Computed values

With HSE06-D3(BJ)//r²SCAN+rVV10, we obtain for the etch step (*O)3Si(CH3) + HF(g) + HF(g) → (*O)3SiF + CH4(g) + HF(g) (HF replacing CH3, with a second HF as the proton's relay) on α-cristobalite SiO2(101) with 4.9 Si-CH3 per nm² (1.63 nm² cell) a theoretical thin-slab energy gap before the reaction step, taking surface states into account of 7.36 eV, a vacuum-aligned HOMO level of the starting slab of -8.14 eV, a slab LUMO energy vs. vacuum before the reaction step of -0.78 eV, a theoretical HOMO–LUMO gap of the thin slab at the transition state, including surface states of 7.46 eV, a theoretical electronic gap of the thin product slab (surface states included, no gas-phase products present) of 7.51 eV and a vacuum-referenced energy of the slab's highest occupied state after reaction and desorption of any volatile product of -8.33 eV.

With r²SCAN+rVV10, we obtain for the etch step (*Si)Si(OH)3 + H(g) → *Si• + SiH(OH)3(g) (H• breaking the last Si-Si back bond) on hydrogen-terminated silicon (111) with one Si-H bond per top-layer atom (1.15 nm² cell) (remark: its k-points omit Γ, so the gap may be too wide) a theoretical thin-slab energy gap before the reaction step, taking surface states into account of 1.43 eV and a theoretical electronic gap of the thin product slab (surface states included, no gas-phase products present) of 1.11 eV.

Calculations on the reaction N-H* + N-Zr(NMe2)3* → (N)2Zr(NMe2)2* + HNMe2 (later ligand exchange; following N-H* + Zr(NMe2)4 → N-Zr(NMe2)3* + HNMe2; the grafted Zr is bonded to one NH and one NH2 of the surface) on β-phase Si3N4(0001) at coverages of 6.0 NH2 nm⁻² and 6.0 NH nm⁻² (1.50 nm² cell) with HSE06-D3(BJ)//r²SCAN+rVV10 yield a theoretical E_LUMO − E_HOMO of the thin slab before the step (surface states counted) of 3.81 eV, a vacuum-referenced highest occupied level of the unreacted slab of -4.88 eV, an energy of the slab's lowest unoccupied state relative to the vacuum level before reaction of -1.06 eV and a theoretical HOMO–LUMO gap of the thin slab at the TS (including surface states) of 4.03 eV.

Calculations on the etch step (*Si)2SiH2 → the surface without it + SiH2(g) (SiH2 leaving; once the site has reacted with 1 H2) on Si0.5Ge0.5(100)-(2×1):H (one H per dimer atom) (at the Si that starts bonded to H at 1.49, H at 1.49, Si at 2.35 and Si at 2.35 Å, whose 2.35 Å bond breaks, 1.22 nm² cell) with r²SCAN+rVV10 (remark: its k-points omit Γ, so the gap may be too wide; one random arrangement of the alloy) yield a theoretical thin-slab energy gap before the reaction step, taking surface states into account of 1.76 eV and a theoretical electronic gap of the thin product slab (surface states included, no gas-phase products present) of 0.79 eV.